Calculated properties

formula	symmetry	system	theory	longest distance from Yb to its first shell of neighbours [Å]
YbPd2Pt intermetallic	P4/mmm, tetragonal	+1.6% biaxial strain in the (001) plane, other dimensions held	r2SCAN	2.948